Computed values

[r2SCAN meta-GGA] Cl at the Σ3 (110) twist grain boundary in bcc Mo, one solute atom per 0.84 nm² (remark: not checked against measurements): ΔE_seg,FS from substitutional bulk Mo, solute in as-cleaved position, negative if bound = -5.10 eV